Calculated properties

mTASK gives Ba$_2$GaNbO$_6$ (No. 225) (remark: doubtful) a m$_e$* of 1.79 m0.

LDA gives IrTeF (No. 156) (remark: doubtful: it relaxed to a cell whose proportions differ from the given one's by over 8%) a m$_e$* of 1.12 m0.